Computed values

Within transition-state theory on optB88-vdW//r2SCAN+rVV10, the reaction Ru(C6H6)(chd) → Ru(C6H6)* + chd (Ru(C6H6)(chd) = (benzene)(1,3-cyclohexadiene)ruthenium) at a full inhibitor layer of acetylacetone (enol) (bound by Hacac + NH2* → C5H7O2* + NH3; 3.4 per nm²), less one molecule per cell, on a-Si3N4 with 4.3 NH2/nm² and 4.3 NH/nm² (1.16 nm² supercell, gas pressure 10 Pa) (remark: not checked against measurements; from a constrained structure, not a true saddle; its edge-sharing tetrahedra may be unusually reactive; one patch of a glass that a learned potential made; the slab has a lower form; the true top may be higher; with estimated vibrations) is found to have a log10 of the forward rate constant from the adsorbed state (s⁻¹) at 250 °C of -18.7.
The reaction [S]* + Hf(OiPr)4 → OiPr* + [S]Hf(OiPr)3* (Hf(OiPr)4 = tetraisopropoxohafnium) at a full inhibitor layer of butanethiol (bound by BuSH → C4H9* + S* + ½ H2; 2.7 per nm²) on bare W(110) surface (1.48 nm² supercell, gas pressure 10 Pa) was studied in transition-state theory on optB88-vdW//r2SCAN+rVV10 (remark: not checked against measurements; an unconfirmed saddle; its electronic state is in doubt; with estimated vibrations), where its log10 of the forward rate constant from the adsorbed state (s⁻¹) at 250 °C equals 2.5.
The reaction O-H* + HfCp2Cl2 → O-Hf(C5H5)2Cl* + HCl (HfCp2Cl2 = dichlorobis(cyclopentadienyl)hafnium) at a full inhibitor layer of acetic acid (bound by AcOH + OH* → C2H3O2* + H2O; 3.4 per nm²) on amorphous SiO2 with 4.1 OH per nm² (1.45 nm² cell, gas at 10 Pa) was studied in transition-state theory on ωB97M-V//r2SCAN+rVV10 (remark: not checked against measurements; a spectator ligand has slipped on or left its metal; an unconfirmed saddle; one patch of a glass that a learned potential made; the slab has a lower form; with estimated vibrations), where its log10 of the forward rate constant from the adsorbed state (s⁻¹) at 250 °C equals -15.5.
The reaction Si(nBu)(OH)3 → C4H11O3Si* + H* (by O-H scission; Si(nBu)(OH)3 = butyltrihydroxysilane) on a-HfO2 with a surface OH coverage of 6.7 per nm² (1.19 nm² supercell, gas pressure 10 Pa) was studied in transition-state theory on optB88-vdW//r2SCAN+rVV10 (remark: r2SCAN+rVV10 missed its lab check on sticking probabilities; one patch of a glass that a learned potential made; other bonds change too), where its log10 of the forward rate constant from the adsorbed state (s⁻¹) at 250 °C equals 10.8.
The reaction GaCl3 → GaCl2* + Cl* on a-Al2O3 with a surface OH coverage of 7.2 per nm² (1.11 nm² supercell, gas pressure 10 Pa) was studied in transition-state theory on optB88-vdW//r2SCAN+rVV10 (remark: r2SCAN+rVV10 missed its lab check on sticking probabilities; a higher saddle may lie on the way; includes a surface proton's move; one patch of a glass that a learned potential made; other bonds change too; the slab has a lower form), where its log10 of the forward rate constant from the adsorbed state (s⁻¹) at 250 °C equals 8.0.
Within transition-state theory on rev-vdW-DF2//r2SCAN+rVV10, the reaction SiPh(OMe)3 → SiPh(OMe)2* + OMe* (SiPh(OMe)3 = trimethoxy(phenyl)silane) on bare Cu(111) surface (1.48 nm² supercell, gas pressure 10 Pa) (remark: this method missed its lab check on sticking probabilities) is found to have a log10 of the forward rate constant from the adsorbed state (s⁻¹) at 250 °C of 1.7.
The reaction HfCpCl3 → HfCl3* + C5H5* (HfCpCl3 = trichloro(cyclopentadienyl)hafnium) on clean C54-TiSi2(001) surface (1.57 nm² supercell, gas pressure 10 Pa) was studied in transition-state theory on rev-vdW-DF2//r2SCAN+rVV10 (remark: this method missed its lab check on sticking probabilities; a higher saddle may lie on the way; includes a rearrangement of the surface; other bonds change too; the slab has a lower form; with estimated vibrations), where its log10 of the forward rate constant from the adsorbed state (s⁻¹) at 250 °C equals 10.2.
The reaction [C3H8N]* + HfCp(NMe2)3 → NMe2* + [C3H8N]Hf(C5H5)(NMe2)2* (HfCp(NMe2)3 = (cyclopentadienyl)tris(dimethylamido)hafnium) at a full inhibitor layer of trimethylamine (bound by NMe3 → C3H8N* + ½ H2; 3.2 per nm²) on bare Ru(0001) (1.57 nm² cell, gas at 10 Pa) was studied in transition-state theory on optB88-vdW//r2SCAN+rVV10 (remark: not checked against measurements; an unconfirmed saddle; with estimated vibrations), where its log10 of the forward rate constant from the adsorbed state (s⁻¹) at 250 °C equals -13.1.